DFT results

Formula; Symmetry; System; Method; Result; measured
B3 beryllium telluride; -; P = 6 GPa; LDA; compression modulus 88 GPa; BeTe (F-43m) at ambient pressure: bulk modulus 66.8 GPa
MgGeS3; #148; -; PET-OMAD-S (machine-learned potential); "isotropic shear modulus μ (Hill approximation) 32.25 GPa; Young's modulus E in the Hill approximation 84.69 GPa; c11 131.8 GPa; c12 61.20 GPa; c13 46.38 GPa; c33 113.0 GPa"; -